Computed values

r2SCANh run on orthorhombic BeCuLiS₂ (Fdd2, no. 43) finished: E_f = -0.9 eV per atom
DFT-HSE06 run on Pb3BeO4 (P21) finished: computed minimum vertical gap between the valence and conduction bands = 3.06 eV, D_calc = 8.07 g cm⁻³, energy relative to competing phases = 171 meV atom⁻¹
DFT-r2SCAN run on trigonal BaGaHSi (P3m1, no. 156) finished: D_calc = 4.72 g cm⁻³, energy relative to competing phases = -10 meV atom⁻¹, E_coh = 3.50 eV per atom
HSEsol run on orthorhombic CdLi₂S₄Si (Pna2₁, no. 33) finished: atomic volume = 20 Å³/atom